Formula  Space group  Theory  Remark  Result  lab value
L12 Pt3Zn  Pm-3m  DFT-PBE  doubtful  density of states N(E) averaged over approximately E$_{F}$ ± 0.2 eV 0.836 states/eV per atom  -
tetragonal Ce$_{2}$FeAlO$_{6}$  #123  DFT-PBE  -  V/N 11 A^3/atom  -
rock-salt CsCl  Fm-3m  HSE06@PBE  -  calculated band gap E$_{g}$ 6.2 eV  CsCl (CsCl type, Pm-3m): band gap 8.3 eV (mostly low-temperature values)
B11 TiCu  -  DFT-PBE  -  density of states N(E) averaged over approximately E$_{F}$ ± 0.2 eV 0.617 states/eV per atom; mean magnitude of the group velocity on the Fermi surface 3.643 10⁵ m/s; relative energy E$_{rel}$ vs. the CuPt-type polymorph -247.1 meV/atom  -